Calculated properties

formula & space group & system & functional & remark & computed band gap [eV] \\
\hline
β-oxygen & - & +2% biaxial strain in the (0001) plane & HSE06+D3 & - & 4.3 \\
Pb$_{4}$As$_{2}$O & I4mm & - & r²SCAN & doubtful: the gap is so narrow that the bands may be crossed or inverted & 0.1 \\
Co$_{2}$Zr$_{2}$HfSc$_{2}$ & P1 & +2% uniaxial strain along [100] & r2SCAN+SOC & - & 0.0 \\
Bi$_{5}$Ta$_{3}$In & P6/mmm & on the lattice of InTi3Bi5 & r²SCAN & - & 0.0 \\